Simulation summary

Compound & Symmetry & Functional & Remark & ΔE_mix vs. Cmmm Ta5Al6 and Cmmm W5Al6 [meV per atom] \\
\hline
Ta2W3Al6 & Amm2, orthorhombic & PBEsol & doubtful: the cell and its end members may not have kept one structure & -4.246 \\